Simulation summary

YGaBAs3 (space group C2221) | GGA-PBEsol | heat of formation: -0.10 eV per atom
rhombohedral Ge₇S₅SeTe (space group R3m, #160) | GGA-PBEsol (remark: doubtful: the gap is so narrow that the bands may be inverted) | effective mass of electrons: 0.13 m₀
monoclinic WZnSe₄ (space group C2/c, #15) | rVV10 | theoretical energy band gap: 0.00 eV
rhombohedral HfLa₂MgO₆ (space group R-3, #148) | r²SCAN | wavenumber of the lowest-lying optical phonon at the Brillouin zone centre (negative if imaginary): -42.82 1/cm